Simulation summary

orthorhombic Ca3ZnO4 [Pmn21], neutral Zn-on-Ca antisite defect (Zn(Ca)) (site 1 of 2), 32-atom supercell, referenced to the pure elements / r2SCAN-L (remark: doubtful: it includes the strain energy of another functional's geometry) / energy of formation: 3.29 eV
tetragonal CsLi2Br3 [P-4m2], Te-on-Br substitution (Te(Br)) (4-fold site), 1/24 substitution / r2SCAN / ΔE_sub: 3.27 eV
orthorhombic V5Co [Cmmm] / WC / DOS within ~0.4 eV of EF: 1.142 states/eV per atom
YSi3 [I4/mmm], Mo substituting for Y (12-fold site), 1 in 8 / LDA / DOS within ~0.4 eV of EF: 0.438 states/eV per atom
rhombohedral K3TaSeTe3 [R3m], neutral Ta-site vacancy (V(Ta)), 32-atom supercell, referenced to the pure elements / HSE06 / energy of formation: 3.17 eV
orthorhombic MnAu3Cu4 [Pmma], Fe-on-Mn substitution (Fe(Mn)), 1/4 substitution / r2SCAN / cell parameter a: 8.864 Å / lattice constant b: 5.582 Å / lattice constant c: 4.590 Å / average bond length at the dopant site (12 nearest neighbors): 2.686 Å / per-atom volume change ΔV/V0: -0.468 %
Fe3Co2Ni [P3m1], (11-20) surface, 4.9 Å film / HSE06 (remark: not the ground state; doubtful: the cells may be in different spin or electronic states, so their differences needn't come from the stated change) / DOS within ~0.2 eV of EF: 0.256 states/eV per atom / spin polarization around the Fermi energy: -15.59 %
tetragonal Y8InSn5 [I-4], neutral Y-site vacancy (V(Y)) (site 2 of 2), 28-atom supercell, referenced to the pure elements / r2SCAN+SOC (remark: doubtful: it includes the strain energy of another functional's geometry) / energy of formation: 3.05 eV
Mn2ZnC, (11-20)-cut slab, slab thickness of about 8 Å, indexed in the ordered cell, Mn atoms nearest the surface replaced with Cr / HSE06 / net magnetization: 1.48 μB/atom
Pd2CoCuIn8 [I4/mmm] / HSE12s / bulk modulus: 82 GPa
Sr2Au [Pnnm], neutral Sr vacancy, 24-atom cell / HSE06 / DOS within ~0.4 eV of EF: 0.502 states/eV per atom
Ti4IrRh [P4/mmm], (101) surface, 8.7 Å film / r2SCAN / DOS within ~0.2 eV of EF: 0.839 states/eV per atom
Ti [P6/mmm], Sn substituting for Ti (14-fold site), 1 in 36 / r2SCAN+SOC (remark: doubtful: the average over energy may be far from the value at the Fermi level itself, and can even change the other way) / DOS within ~0.4 eV of EF: 1.021 states/eV per atom
tetragonal MgYSc2O [P4/mmm] / HISS / DOS within ~0.4 eV of EF: 0.529 states/eV per atom
KGeF2Cl [P21/m] / HSE06 / cell parameter a: 5.676 Å / lattice constant b: 6.036 Å / lattice constant c: 7.285 Å / crystallographic density Dx: 2.585 g/cm³ / average distance from each atom to its closest neighbor: 2.123 Å / lattice parameter β (conventional cell): 107.6 degrees
Mn2As2O7 [C2/m], (110) surface, 15.7 Å film / BLYP+U (remark: not the ground state) / max. atomic spin moment ms: 4.649 μB
tetragonal Fr2NiH4 [I4/mmm] / PBEsol / ΔEf: -0.16 eV atom⁻¹
tetragonal Y2PtAg [P4/mmm], neutral Ag-on-Pt antisite defect (Ag(Pt)), supercell size: 32 atoms / r2SCAN+SOC / DOS within ~0.4 eV of EF: 0.630 states/eV per atom
(001) perovskite calcium metaplumbate surface, d_slab = 8.5 Å / HSE06 / ionisation energy: 6.84 eV
Co4N [Pm-3m], Se substituting for N, 1 in 8 / r2SCAN / DOS within ~0.4 eV of EF: 0.862 states/eV per atom / spin polarization around the Fermi energy: -69.53 % / net spin magnetic moment per cell: 51.18 μB / max. atomic spin moment ms: 2.083 μB
(10-10) hexagonal Pd3Ni3Ge2Si surface [P-62m], d_slab = 10.7 Å / r2SCAN / DOS within ~0.2 eV of EF: 0.404 states/eV per atom
RbMgIrCl6 [P312], neutral Mg interstitial, 27-atom cell, from the pure elements / PBEsol / energy of formation: -0.58 eV
(100) orthorhombic Rh2Ge surface [Pnma], d_slab = 8.1 Å / r2SCAN / DOS within ~0.2 eV of EF: 0.755 states/eV per atom
B2 ruthenium aluminide, Pd-on-Al substitution (Pd(Al)), 1/16 substitution / r2SCAN / cell parameter a: 2.989 Å / average bond length at the dopant site (8 nearest neighbors): 2.598 Å / per-atom volume change ΔV/V0: 0.650 %
MgGePAs [I212121] / PBEsol / ΔEf: -0.26 eV atom⁻¹
YScPt [P-62m] / PBEsol / frequency of the lowest Γ-point optical mode (negative values denote imaginary frequencies): 54.55 cm⁻¹
BeZnSi2As4 [I-4] / r2SCAN / calculated largest spacing between adjacent energy levels near the Fermi level: 1.428 eV / calculated energy gap between occupied and unoccupied states: 1.428 eV
PdNi2P, (010) film, about 8 Å thick (on the ordered crystal's own axes) / HSE06 / vacuum work function: 4.72 eV
Hf2Sn3S9Se [Cm] / r2SCAN+D3(BJ) / ΔEf: -1.06 eV atom⁻¹
ScZr2Au6 [C2/m], (100) surface, 6.5 Å film / HSE06 (remark: doubtful: it includes the strain energy of another functional's geometry) / surface energy γ: 1.87 J/m^2
Ti3RuZn2, (101)-cut slab, thickness ≈ 9 Å, indexed as {310} in the underlying cubic cell, Hf substituted for the outermost Ti / HSE12s / calculated bandgap energy: 0.00 eV
(110) tetragonal Ba4Mg5La surface [P4/mmm], d_slab = 11.8 Å / PBEsol / vacuum work function: 2.61 eV